DFT results

clean (110) surface of tungsten, reaction C8H10N* + H2O → PhNMe2 + OH* at a full inhibitor layer of N,N-dimethylaniline (bound by PhNMe2 → C8H10N* + ½ H2; 2.0 per nm²), 10 Pa gas pressure, 1.48 nm² cell by transition-state theory on optB88-vdW//r²SCAN+rVV10 (remark: r2SCAN+rVV10 missed its lab check on layers' densities and losses; a higher saddle may lie on the way; a lower path may exist) -> Arrhenius activation energy E$_a$ with the adsorbed state as initial state, T = 250 °C 1.28 eV, log10(k/s⁻¹) from the adsorbed state at 250 °C -2.4, common logarithm of the rate coefficient for the reverse process (per second) at 250 °C 1.6, log10 of the reactive uptake coefficient at 250 °C -14.3
clean (0001) surface of ruthenium, reaction C12H28NSi* → CH2* + C11H26NSi* at a full inhibitor layer of (dimethylamino)dimethyl(octyl)silane (bound by SiMe2(nOct)(NMe2) → SiC12H28N* + ½ H2; 1.9 per nm²), A = 1.57 nm² per cell by RPBE//r²SCAN+rVV10 (remark: r2SCAN+rVV10 missed its lab check on layers' densities and losses; some of the layer's molecules broke further as it was packed; the reference surface relaxed to a lower form) -> activation barrier 0.29 eV
amorphous SiO2 with 4.1 OH per nm², reaction O-H* + Cu(hfac)2 → O-Cu(hfac)* + Hhfac (Cu(hfac)2 = bis(hexafluoroacetylacetonato)copper) at a full inhibitor layer of (dimethylamino)trimethylsilane (bound by SiMe3(NMe2) + H* → SiC3H9* + C2H7N; 2.8 per nm²), 1.45 nm² cell, gas at 10 Pa by transition-state theory on r²SCAN+rVV10 (remark: not checked against measurements; crowded by its periodic images; one patch of a glass that a learned potential made; the slab has a lower form; with estimated vibrations) -> Arrhenius activation energy E$_a$ with the adsorbed state as initial state, T = 250 °C 2.02 eV, log10 of the forward prefactor in s⁻¹ at 250 °C, with the adsorbed state as the initial state 11.7, log10(k/s⁻¹) from the adsorbed state at 250 °C -7.7
TiN (100), bare, reaction Ru(EtCp)2 → C14H17Ru* + H* (by C-H scission, on the surface's metal atoms; Ru(EtCp)2 = bis(ethylcyclopentadienyl)ruthenium) at a full inhibitor layer of benzaldehyde (bound by benzaldehyde → benzaldehyde*; 2.2 per nm²), 10 Pa gas pressure, 1.78 nm² cell by transition-state theory on r²SCAN+rVV10 (remark: not checked against measurements; assumes that the H is carried off; from a constrained structure, not a true saddle; other bonds change too; with estimated vibrations) -> base-10 logarithm of the per-site net rate in s⁻¹ at 150 °C, assuming no competing reactions -12.2, base-10 logarithm of the per-site net rate in s⁻¹ at 250 °C, assuming no competing reactions -10.1, base-10 logarithm of the per-site net rate in s⁻¹ at 350 °C, assuming no competing reactions -8.6
amorphous HfO$_2$ with 6.7 OH/nm², reaction O-H* + HfCl4 → O-HfCl3* + HCl at a full inhibitor layer of butyl(dimethylamino)dimethylsilane (bound by SiMe2(nBu)(NMe2) + H* → SiC6H15* + C2H7N; 2.5 per nm²), less one molecule per cell,, A = 1.19 nm² per cell by r²SCAN+rVV10 (remark: not checked against measurements; one patch of a glass that a learned potential made) -> transition-state energy relative to the separated reactants -0.54 eV, activation barrier from the adsorbed state 1.11 eV, shift of the transition-state energy by the inhibitor, inhibited less uninhibited surface, each at its best site 1.10 eV, ΔE$_r$ for forming the adsorbed products from the non-interacting reactants -0.66 eV, ΔE, separated reactants → separated products -0.47 eV
bare Pt(111), reaction C4H7O* + H2 → butanal + H* at a full inhibitor layer of butanal (bound by butanal → C4H7O* + ½ H2; 5.4 per nm²), 1.67 nm² cell by r²SCAN+rVV10 (remark: this method missed its lab check on layers' densities and losses) -> ΔE, separated reactants → separated products 0.57 eV
clean (111) surface of copper, reaction Mn(EtCp)2 → C14H17Mn* + H* (by C-H scission; Mn(EtCp)2 = bis(ethylcyclopentadienyl)manganese), A = 0.88 nm² per cell by RPBE//r²SCAN+rVV10 (remark: r2SCAN+rVV10 missed its lab check on barriers; crowded by its periodic images; the gas's spin state is unsure) -> transition-state energy relative to the separated reactants 0.88 eV
amorphous Al2O3 with 7.2 F per nm², reaction F* + HfCl4 → Cl* + HfFCl3 at a full inhibitor layer of aniline (bound by aniline → aniline*; 0.9 per nm²), 1.11 nm² cell, gas at 10 Pa by transition-state theory on r²SCAN+rVV10 (remark: not checked against measurements; in the adsorbed product the ligand only bridges to the surface; one patch of a glass that a learned potential made; the slab has a lower form; with estimated vibrations) -> base-10 logarithm of the per-site net rate in s⁻¹ at 150 °C, assuming no competing reactions 2.2, base-10 logarithm of the per-site net rate in s⁻¹ at 250 °C, assuming no competing reactions 4.0, base-10 logarithm of the per-site net rate in s⁻¹ at 350 °C, assuming no competing reactions 4.0
non-crystalline Si$_3$N$_4$ with 4.3 surface NH$_2$ and 4.3 surface NH per square nanometer, reaction [C6H12BO2]* + Ru(tmm)(CO)3 → [C6H12BO2]Ru(tmm)(CO)2* + CO (Ru(tmm)(CO)3 = tricarbonyl(trimethylenemethane)ruthenium) at a full inhibitor layer of pinacolborane (bound by HBpin + H* → BC6H12O2* + H2; 1.7 per nm²), A = 1.16 nm² per cell by r²SCAN+rVV10 (remark: one patch of a glass that a learned potential made; the slab has a lower form) -> Bader atomic charge of the O atom taking part in the reaction, at the transition state -1.35 e, Bader atomic charge of the Ru atom taking part in the reaction, at the transition state 0.82 e, Bader atomic charge of the C atom taking part in the reaction, at the transition state 1.18 e